{"compound": "In dangling bond (backed by two P and one O) with Si in place of the In near the interface of Al2O3 on In-terminated InP(001)", "system": "0.4 Å deep in InP, from interface 1 at its cation-terminated top (001) face bordering Al2O3", "method": "HISS", "remark": "one site in one model; one charge is only metastable; the defect moves or rebonds away from this site; a nearby site is lower; a lower state of another sort isn't counted; the same calculation in HSE06 missed its lab check", "(0/-2) charge transition level above the VBM of InP [eV]": 2.62, "(-1/-2) charge transition level above the VBM of InP [eV]": 2.16}
{"compound": "HBr-covered tetragonal SrTiO3(001), SrO-terminated, at 5.0 HBr per nm², starting from the bare surface", "system": "A = 1.21 nm² per surface cell", "method": "r2SCAN+rVV10", "remark": "a rebuilt layer, which a real surface needn't reach", "pre-modification mean Bader charge, lifted surface Sr bonded to 4 added Br [e]": 1.61, "⟨q_Bader⟩ after modification, lifted surface Sr bonded to 4 added Br [e]": 1.58, "average pre-modification Sr–O bond distance over the unbroken backbonds of lifted surface Sr coordinated to 4 added Br [Å]": 2.754, "final mean length of the Sr–O back bonds that survive modification, for surface Sr lifted and bonded to 4 added Br [Å]": 2.462}